Computed values

* corundum-type Ga₂O₃, substitutional arsenic impurity at the oxygen site (As_O), using elemental reference phases for the atomic chemical potentials: rev-vdW-DF2 with HSE06 band edges (remark: an unsure finite-size correction; not checked against measurements) midgap formation energy 5.83 eV, stable charge state q at midgap EF 5 e
* C-type Y₂O₃, substitutional silicon impurity at the oxygen site (Si_O), using elemental reference phases for the atomic chemical potentials: rev-vdW-DF2 with HSE06 band edges (remark: an unsure finite-size correction; not checked against measurements) midgap formation energy 6.74 eV, stable charge state q at midgap EF 4 e
* baddeleyite-type HfO₂, argon interstitial (Arᵢ), using elemental reference phases for the atomic chemical potentials: rev-vdW-DF2 with HSE06 band edges (remark: a lower state may be missing; not checked against measurements) midgap formation energy 6.37 eV, stable charge state q at midgap EF 0.00 e
* monoclinic ZrO₂ (space group P2₁/c), substitutional lithium impurity at the zirconium site (Li_Zr), using elemental reference phases for the atomic chemical potentials: rev-vdW-DF2 with HSE06 band edges (remark: an unsure finite-size correction; not checked against measurements) midgap formation energy 6.81 eV, stable charge state q at midgap EF -3 e
* sphalerite ZnTe, substitutional arsenic impurity at the zinc site (As_Zn), using elemental reference phases for the atomic chemical potentials: r²SCAN+rVV10 with HSE06 band edges (remark: not checked against measurements) midgap formation energy 2.79 eV, stable charge state q at midgap EF 1 e
* rhombohedral YOF, substitutional arsenic impurity at the fluorine site (As_F), using elemental reference phases for the atomic chemical potentials: HSE06 (remark: not checked against measurements) midgap formation energy 10.41 eV, stable charge state q at midgap EF 1 e, ΔEf(q = +4) with the Fermi energy at the VBM -1.73 eV, ΔEf(q = +2) with the Fermi energy at the VBM 3.87 eV, ΔEf(q = +1) with the Fermi energy at the VBM 7.09 eV, ΔEf(q = 0) with the Fermi energy at the VBM 10.53 eV
* zincblende ZnSe, substitutional hafnium impurity at the zinc site (Hf_Zn), using elemental reference phases for the atomic chemical potentials: HSE06 (remark: a hybrid suits this metal reservoir poorly; not checked against measurements) midgap formation energy 0.19 eV, stable charge state q at midgap EF 2 e, ΔEf(q = +2) with the Fermi energy at the VBM -2.23 eV, ΔEf(q = +1) with the Fermi energy at the VBM -0.47 eV
* zincblende GaAs, substitutional phosphorus impurity at the arsenic site (P_As), using elemental reference phases for the atomic chemical potentials: HSE06 (remark: not checked against measurements) midgap formation energy -0.10 eV, stable charge state q at midgap EF 0.00 e, ΔEf(q = 0) with the Fermi energy at the VBM -0.10 eV